Q: What does r²SCAN, of the electrons alone, at long wavelengths give for CaSnP2Se6 (Pc)?
A: The RI is 2.755 and the birefringence is 0.034.

Q: What does r²SCAN+rVV10 give for ScPS4 (scandium thiophosphate) (P-1)?
A: The ρ is 2.57 g/cc, the formation energy with respect to competing phases is -49 meV atom⁻¹ and the crystal binding energy relative to isolated atoms is 4.44 eV atom⁻¹.

Q: What does r2SCAN give for BaCd2Pb2 (I4/mmm)?
A: The width of the energy window where the principal components of Re ε differ in sign is 0.00 eV, the chroma C* is 2, the L* is 80, the a* is -1, the b* value is 1 and the lowest plasma energy ħω_p over all polarisations is 3.58 eV.

Q: What does r²SCAN+rVV10 give for Nd2SbTe3 (P-4m2) (remark: 4f levels left out)?
A: The calculated band gap Eg is 0.0 eV.

Task: estimate the r²SCAN+D4 result for rhombohedral germanium telluride.
Answer: calculated band gap Eg 0.6 eV
In the lab, it shows an optical gap of 0.8 eV (crystalline, approximate absorption edge, probably Burstein-shifted above the true gap).

Q: What does r2SCAN give for ScMo2C3 (Immm)?
A: The magnetic moment is 0.0 Bohr magnetons per atom.

Q: What does r2SCAN give for YbPdCd (P-62m)?
A: The E_f is -0.7 eV atom⁻¹.

Task: estimate the r2SCAN result for BiHg2F5 (P21/m).
Answer: magnetic moment 0.0 Bohr magnetons per atom

Q: What does r2SCAN give for BaPdBi (P63/mmc)?
A: The rms Fermi velocity is 4.50 10⁵ m/s and the intermediate-to-minimum plasma frequency ratio is 5.0.

Q: What does r2SCAN give for SrSc2ZrS6 (P-31m)?
A: The E_f is -2.1 eV atom⁻¹.

Q: What does r²SCAN+rVV10 give for WO3 (Fd-3m)?
A: The ρ is 5.75 g/cc, the formation energy with respect to competing phases is 71 meV atom⁻¹ and the crystal binding energy relative to isolated atoms is 6.50 eV atom⁻¹.
When WO3 (P21/c) is measured, the density is 7.16 g/cm³ (specific gravity) and the cohesive energy is 2439.8 kJ/mol (enthalpy of atomisation at 298.15 K).

Task: estimate the HSE06 result for Sr2InI4Br (I4/mcm).
Answer: calculated band gap Eg 3.6 eV